formula	system	functional	remark	electron affinity [eV]
GeSc2Se2Te2	nanosheet	DFT (LDA)	doubtful	5.25